Computed values

1. P6₃mc phase of AlN with 1.39% of its nitrogen atoms replaced by sulfur (6.7×10²⁰ cm⁻³), periodic array of neutral dopants, undoped r2SCAN lattice, site symmetry m, no SOC: TASK on r2SCAN geometries (remark: not checked against measurements) total magnetic moment per dopant 1 μ_B, magnetisation projected onto the S atom 0.00 μ_B, spin magnetic moment on the atoms coordinating S 0.13 μ_B
2. In-substituted 4H-SiC (P63mc, dopant concentration 7.6×10²⁰ cm⁻³, 1.56% of Si positions), neutral impurity under periodic boundary conditions, hexagonal-layer site surrounded by 4 C, site-symmetry group 3m, cell held at the undoped r2SCAN lattice, without spin-orbit coupling: HSE06 on r2SCAN geometries (remark: not checked against measurements; another form is close in energy, and other methods may prefer it; its carriers are neither clearly free nor bound) total magnetic moment per dopant 1 μ_B, magnetisation projected onto the In atom 0.06 μ_B, spin magnetic moment on the atoms coordinating In 0.26 μ_B
3. MgZnO2 (Pmc21) with Ce replacing 12.5% of the Zn atoms, i.e. 2.6×10²¹ Ce atoms per cm³, ordered alloy, periodically repeated neutral dopants, lattice constants fixed at the undoped r2SCAN values, no SOC: HSE06 on r2SCAN geometries (remark: not checked against measurements; unreliable, as the coarse k-mesh may polarize the carriers falsely) total magnetic moment per dopant 1.02 μ_B, magnetisation projected onto the Ce atom 0.93 μ_B, spin magnetic moment on the atoms coordinating Ce -0.03 μ_B
4. SiGe (F-43m) with Mg replacing 3.12% of the Ge atoms (7.3×10²⁰ cm⁻³), ordered alloy, periodically repeated neutral dopants, lattice constants fixed at the undoped r2SCAN values, no SOC: HSE06 on r2SCAN geometries (remark: not checked against measurements; unreliable, as the coarse k-mesh may polarize the carriers falsely; its carriers are neither clearly free nor bound) total magnetic moment per dopant 2 μ_B, magnetisation projected onto the Mg atom 0.05 μ_B, spin magnetic moment on the atoms coordinating Mg 0.39 μ_B
5. 2H-MoTe2 (P63/mmc) substitutionally doped with phosphorus to 4.1×10²⁰ cm⁻³ (1.56% of the tellurium sites), neutral dopants periodically arranged in the layered bulk, cell fixed to the undoped r2SCAN+rVV10 one, spin-orbit interaction omitted: TASK on r2SCAN+rVV10 geometries (remark: not checked against measurements; its carriers are neither clearly free nor bound) total magnetic moment per dopant 0.98 μ_B, magnetisation projected onto the P atom 0.18 μ_B, spin magnetic moment on the atoms coordinating P 0.22 μ_B
6. GaAs (F-43m) with Mn replacing 3.12% of the Ga atoms (6.9×10²⁰ cm⁻³), neutral dopants in a periodic supercell, lattice constants fixed at the undoped r2SCAN values, -43m site symmetry, without SOC: r2SCAN (remark: not checked against measurements) total magnetic moment per dopant 4.01 μ_B, magnetisation projected onto the Mn atom 4.06 μ_B, spin magnetic moment on the atoms coordinating Mn -0.18 μ_B
7. crystalline InGaZnO4 (R3m) at a substitutional V doping level of 1.4×10²¹/cm³ (Ga-site fraction 11.1%), Ga and Zn ordered into separate layers, periodic C_1h impurity centers in the neutral charge state, lattice vectors from r2SCAN before doping, SOC off: r2SCAN (remark: not checked against measurements; another form is close in energy, and other methods may prefer it) total magnetic moment per dopant 1.93 μ_B, magnetisation projected onto the V atom 1.76 μ_B, spin magnetic moment on the atoms coordinating V 0.01 μ_B
8. 2H-WSe2 (P63/mmc) substitutionally doped with nitrogen to 3.2×10²⁰ cm⁻³ (1% of the selenium sites), neutral dopants periodically arranged in the layered bulk, cell fixed to the undoped r2SCAN+rVV10 one, spin-orbit interaction omitted: LAK on r2SCAN+rVV10 geometries (remark: not checked against measurements; its carriers are neither clearly free nor bound) total magnetic moment per dopant 0.89 μ_B, magnetisation projected onto the N atom 0.13 μ_B, spin magnetic moment on the atoms coordinating N 0.06 μ_B